Computed values

DFT (r2SCAN) run on amorphous InGaZnO4, O atom (bonded to 2 In and 2 Ga; to 1 In and 2 Ga without the defect; 3.78 Å from the defect) at an O vacancy (charge +2; the missing O was bonded to 1 In, 1 Ga and 1 Zn; nearest metals In at 2.2 Å, Ga at 2.4 Å, Zn at 2.7 Å, Zn at 2.8 Å and In at 3.2 Å) (remark: not checked against measurements; a learned potential made the glass; without the cell's charged background, about 0.2 eV higher per unit of positive charge; with the core hole its sign may differ) finished: initial-state contribution to the O 1s binding energy shift from the average over O atoms in the defect-free film = 0.15 eV, initial-state chemical shift of the O 1s XPS binding energy from the same atom's defect-free value = 0.50 eV